First-principles data

Formula  Space group  System  Theory  Remark  Defect formation enthalpy ΔH$_{f}$ [eV]
WMoC  P21212  neutral C vacancy (next to 4 Mo and 2 W), 24-atom cell, from the pure elements  DFT (PBEsol)  -  0.99
ordered Sn$_{0.125}$Ge$_{0.875}$  Amm2  V$_{\mathrm{Sn}}^{0}$ center, 32-atom host supercell, Sn-rich regime  SevenNet-0 (machine-learned potential)  -  0.94
NbW3Se8  Pmm2  neutral Se vacancy (site 1 of 4), 24-atom cell, from the pure elements  DFT (LDA)  doubtful: it includes the strain energy of another functional's geometry  3.65
ordered W$_{0.5}$Mo$_{0.5}$Se$_{2}$  C2/m  Se$_{\mathrm{i}}^{0}$ center, 24-atom supercell, elemental reference states  rev-vdW-DF2  doubtful: the cells may differ in a second way, such as a distortion that only some of them made, so their differences needn't come from the stated change  3.35